DFT results

| crystal | symmetry | method | energy of mixing ΔE_mix (reference states: ZnTe and ZnS, both in space group F-43m) [meV atom⁻¹] |
|---|---|---|---|
| S1 Te1 Zn2 | P-4m2, No. 115 | MACE-MPA-0+D3(BJ) (machine-learned potential) | 64.24 |